DFT results

HfZr3O8 (hafnium zirconium oxide) (P-4m2) (biaxial ε_∥ = -2.4%, (001) plane) was studied in rSCAN, where its volume equals 11 Å³ per atom.